Q: What does PBE give for trigonal titanium molybdenum carbide (TiMoC) [P3m1, no. 156] (remark: without LO-TO splitting)?
A: The highest zone-center phonon is 648 cm⁻¹.

Q: What does PBE give for a tin substitutional on aluminum in tetragonal IrAl2 intermetallic [P4/mmm, no. 123] (1 out of 16)?
A: The lattice constant a is 4.296 Å, the lattice constant c is 2.807 Å, the mean distance from the doped site to its 10 nearest neighbours is 2.980 Å and the change in volume per atom is 0.124 %.

Q: What does PBEsol give for a neutral Ta vacancy in M'-YTaO4 [P2/c] (24-atom cell)?
A: The net spin moment of the cell is 5 μB and the largest spin moment on one atom is 0.647 μB.

Q: What does PBE+D3(BJ) give for monoclinic indium aluminum gallium nitride (InAl4GaN6) [Cm, no. 8] (remark: doubtful: it includes the strain energy of another functional's geometry)?
A: The energy of mixing from InGa5N6 and InAl5N6 in the Cm structure is -3.698 meV/atom.

Task: estimate the r2SCAN result for a neutral missing germanium atom in tetragonal Si4C3Ge [P-4m2, no. 115] (supercell of 32 atoms).
Answer: density of states within about 0.4 eV of the Fermi level 0.126 states/eV per atom

Q: What does LDA give for a sheet of AlVSe2S2 [Pm] (2 layers)?
A: The largest spin moment on one atom is 0.346 μB.

Q: What does PBEsol give for a neutral F interstitial in CaGa2S4 [Cccm] (28-atom cell)?
A: The largest shift of a host atom is 0.478 Å.

Task: estimate the rev-vdW-DF2 result for a neutral missing selenium atom (next to 3 Sb) in rhombohedral GeBiSbSe4 [R3m, no. 160] (supercell of 28 atoms).
Answer: mean outward shift of the defect site's first shell of neighbours -0.096 Å and largest shift of a host atom 0.131 Å